DFT results

With r2SCAN meta-GGA, we obtain for ZrO2 (P-43m) a ρ of 6.12 g cm⁻³ and a cohesive energy Ec of 7.50 eV atom⁻¹. When ZrO2 (phase not stated) is measured, the density is 6.1 g/cm³ (ceramic, approximate value) and the cohesive energy is 7.573 eV per atom (heats of formation).
With r2SCAN meta-GGA, we obtain for Cu2InBS4 (I-4) a slope of wavenumber versus pressure for the highest mode at the Brillouin zone centre of 8.43 cm⁻¹ per GPa, a Grüneisen parameter γ of the highest Γ-point mode of 1.33, a pressure-induced shift rate of the highest-frequency Raman peak of 8.43 cm⁻¹ per GPa, a min. mode Gruneisen parameter at Γ (wavenumbers over 50 cm⁻¹) of 0.43, a bulk modulus from hydrostatic compression of 92 GPa and a maximum zone-center phonon frequency without the nonanalytic correction of 583 1/cm.